Computed values

Calculations on Ga4GeSb2Se [I-42m] with DFT-r2SCAN yield a CBM effective mass of 0.03 m0.